- argutite (GeO<sub>2</sub>), vacancy–H complex (V<sub>Ge</sub>–H<sub>i</sub>), defect charge of -3: r²SCAN (remark: such values missed their lab check) initial-state Ge 2p binding-energy shift from the perfect crystal (one atom 2.6 Å from the defect's centre) -1.09 eV, initial-state Ge 2p binding-energy shift from the perfect crystal (one atom 3.0 Å from the defect's centre, the lower in value of 2 sorts there) -1.53 eV, initial-state Ge 2p binding-energy shift from the perfect crystal (one atom 3.0 Å from the defect's centre, the higher in value of 2 sorts there) -0.69 eV, initial-state O 1s binding-energy shift from the perfect crystal (mean over 2 atoms 3.0 Å from the defect's centre) -0.80 eV, initial-state Ge 2p binding-energy shift from the perfect crystal (one atom 3.2 Å from the defect's centre) -1.08 eV, initial-state O 1s binding-energy shift from the perfect crystal (mean over 2 atoms 3.2 Å from the defect's centre) -0.86 eV
- α-Al2O3 in R-3c, Ni on Al's site, in its lowest form at each charge: r²SCAN (remark: the supercell may bias an open shell's anisotropy; not checked against measurements) lowest principal value of the elastic dipole (positive if it expands the crystal) (charge -1, Fermi level at the valence band top) 1.4 eV, middle principal value of the elastic dipole (positive if it expands the crystal) (charge -1, Fermi level at the valence band top) 10.3 eV, highest principal value of the elastic dipole (positive if it expands the crystal) (charge -1, Fermi level at the valence band top) 10.3 eV
- reaction Ru(acac)2(CO)* → Ru(acac)(CO)* + acac* on Ru(10-11), acac: acetylacetonate: rev-vdW-DF2 (remark: this method puts whole depositions too far uphill) reaction energy (each species adsorbed separately) -0.79 eV
- amorphous In-Ga-Zn oxide (In:Ga:Zn = 5:1:3), In atom (bonded to 6 O; 2.68 Å from the defect) at interstitial H (charge +1; as a hydroxyl; nearest metals In at 2.5 Å, In at 2.7 Å, Zn at 2.8 Å, In at 2.9 Å and In at 3.0 Å): LAK on r2SCAN geometries (remark: such values missed their lab check, which had only other elements; a learned potential made the glass) quadrupole coupling C_Q of ¹¹⁵In 143 MHz
- strained Si<sub>0.25</sub>Ge<sub>0.75</sub>(001)-(2×1):H, lattice-matched in plane to Si (strain −3.0%), reaction H* + H* → H2(g) (recombinative desorption) at the two atoms of one dimer (Si-H and Si-H), lateral cell area of 2.36 nm²: transition-state theory on r2SCAN+rVV10 (remark: this method missed its lab check on barriers; one random arrangement of the alloy) log10 of the rate constant of crossing the barrier in s⁻¹ (300 °C) -9.4, log10 of the rate constant of crossing the barrier in s⁻¹ (400 °C) -6.0, log10 of the rate constant of crossing the barrier in s⁻¹ (500 °C) -3.5
- HF* dissociation to F* and H* on the Rh(211) surface: rev-vdW-DF2 (remark: not checked against measurements) reaction energy (each species adsorbed separately) -0.64 eV
- clean Si(001)-(2×1), reaction Ge (adatom) + Si (top layer) → Ge (top layer) + Si (adatom) (an adatom's exchange into the top layer), lateral cell area of 2.36 nm²: transition-state theory on HSE06-D3(BJ)//r2SCAN+rVV10 (remark: not checked against measurements; a bare dimer is flat rather than buckled in some state; a structure isn't fully relaxed; its electronic state is in doubt; the path was followed in a higher electronic state) log10 of the rate constant of crossing the barrier in s⁻¹ (400 °C) 6.6, log10 of the rate constant of crossing the barrier in s⁻¹ (600 °C) 8.0, log10 of the rate constant of crossing the barrier in s⁻¹ (800 °C) 8.9, log10 of the rate constant of crossing the barrier in s⁻¹ (1000 °C) 9.5
- diamond cubic Si in Fd-3m, interstitial C: HSE (remark: a lower state may be missing; this method missed its lab check) transition level above valence band (+1/0) 0.36 eV, transition level below conduction band (+1/0) 0.78 eV; vs observed: Si (Fd-3m): defect level above the valence band = 0.27 eV (for C, interstitial C, donor (+/0)), defect level below the conduction band = 0.9 eV (for C, donor (+/0), interstitial)
- Nb_Hf in a stack of (010)-oriented m-HfO<sub>2</sub> between (001)-oriented TiN electrodes with an O excess of 3.7 nm⁻², 2.9 Å from the electrode surface plane at interface 1, coordinated by 6 O, 9.4×10¹³ cm⁻²: HSE (remark: one site in one model) number of Bader electrons that the electrode gains from the defect 0.42, Bader charge of the Nb atom 2.91 e
- aqueous [Cu(CO3)(H2O)2]⁻, T-shaped, singlet, ligand bound by 1 O; ligand, in any protonation state: carbonate: ωB97M-V/SMD//B3LYP-D4 with no outer waters Wiberg bond order from Cu to the ligand's O 0.26, lowest Wiberg bond order from Cu to water 0.04, highest Wiberg bond order from Cu to water 0.17
- solid Al2(C2H6NO)2(Et)4 (C2H6NO has SMILES NCC[O-]), molecular crystal, space group P21/c, Z = 2 in the primitive cell: PBE0-D4//rev-vdW-DF2 (remark: the same calculation in rev-vdW-DF2 missed its lab check on differences between like compounds; melting and decomposition are ignored; this method overstates metal-organics' vapor pressures, on average over tenfold) log10 of the vapor pressure in Pa (25 °C) -4.2, log10 of the vapor pressure in Pa (150 °C) 2.5, log10 of the vapor pressure in Pa (200 °C) 4.2, log10 of the vapor pressure in Pa (250 °C) 5.5, sublimation temperature at a vapor pressure of 1 Torr 413 K
- the reaction Al(acac)(CH3)* → Al(CH3)* + acac* on Al/Rh-terminated RhAl(110), acac: acetylacetonate: optB88-vdW//rev-vdW-DF2 (remark: this method puts whole depositions too far uphill) reaction energy (each species adsorbed separately) 0.94 eV
- reaction HCl* → Cl* + H* on Al/Ni-terminated NiAl(110) precovered with 8.5 O per nm², lateral cell area: 0.94 nm²: RPBE//rev-vdW-DF2 (remark: the surface itself rearranges; the layer rearranges into a higher form than its reference, and a lower one may exist; the barrier may be too high, as the path starts above the reactants' lowest state) reverse activation barrier from the separately adsorbed products 1.10 eV
- a Si vacancy near the interface of pseudomorphic Si0.75Ge0.25 on Si(001), 7.6 Å into the Si0.75Ge0.25 from interface 1, at a site bonded to 1 Ge + 3 Si: HSE (remark: one site in one model; this method missed its lab check) isotropic Si-29 hyperfine coupling of the atom with the most spin (charge state +1) -254.6 MHz
- 4-layer stack of InSe in AbbA CaaC AbbA BaaB stacking, stacking listed bottom to top, anions in uppercase: LDA (remark: not checked against measurements) spacing between the facing atomic planes of layers 1 and 2 (from the bottom) 2.868 Å, spacing between the facing atomic planes of layers 2 and 3 (from the bottom) 2.870 Å, spacing between the facing atomic planes of layers 3 and 4 (from the bottom) 2.950 Å
- cubic Ir in Fm-3m, No. 225, Sc solute substituting for Ir at the 60° dislocation with Burgers vector 1/2⟨110⟩, Burgers vector b = 1/2⟨110⟩, ξ = ⟨110⟩, glide on (111), linear defect density of 1 per 8.1 Å: GGA-PBEsol (remark: the same calculation in r2SCAN missed its lab check in other metals) binding energy to the dislocation (positive if they attract) 0.90 eV